Calculated properties

Compound & Symmetry & Case & Functional & Remark & Result & measured \\
\hline
lanthanum copper oxide La$_{3}$CuO & #63 & - & r²SCAN & - & formation energy from the elements -1.25 eV/atom & - \\
SnZrSrBaO$_{6}$ & #216 & - & HSE & - & formation energy from the elements -2.84 eV/atom & - \\
RhLuO$_{3}$ perovskite & - & - & HSE & - & calculated electronic band gap 2.78 eV & band gap 2.2 eV (perovskite, approximate) \\
scandium iridium sulfide Sc$_{7}$Ir$_{2}$S$_{2}$ & #44 & - & r2SCAN+rVV10 & - & calculated density 6.02 g/cm^3; energy above the lowest-energy combination of other phases 37 meV per atom; E$_{coh}$ 5.86 eV/atom; density of states at the Fermi energy 0.51 per eV per atom & - \\
nickel rhodium germanide NiRh$_{4}$Ge$_{2}$ & #62 & - & r²SCAN & - & calculated density 10.86 g/cm^3; energy above the lowest-energy combination of other phases 71 meV per atom; E$_{coh}$ 5.21 eV/atom; density of states at the Fermi energy 0.93 per eV per atom & - \\
fcc strontium & - & (111) facet & vdW-DF3-opt2 & - & surface energy per unit area 0.44 J/m² & - \\
Zr3RuO & Cmcm & (011) surface & LDA & - & surface energy per unit area 2.13 J/m² & - \\
intermetallic ScFe$_{6}$Sn$_{6}$ & #191 & - & r²SCAN & - & atomic volume 17.1 Å^3/atom & - \\
zirconium antimonide Zr$_{3}$Sb & #82 & - & r2SCAN+rVV10 & - & shear modulus 53 GPa; Young's modulus 138 GPa & - \\
Fe$_{7}$BP$_{8}$O$_{32}$ & #1 & - & r2SCAN+U & the magnetic order is undecided & net magnetization 0.10 μB/atom & - \\
yttrium scandium nitride Y$_{2}$ScN$_{3}$ & #15 & (101) facet & HSE06, as a correction to r2SCAN & - & HSE06 E$_{vac}$ − E$_{VBM}$ at the most stable surface 3.74 eV; electron affinity χ calculated with HSE06 2.74 eV & - \\
intermetallic NiRh$_{2}$ & #71 & (110) facet & r²SCAN & - & work function 5.02 eV & - \\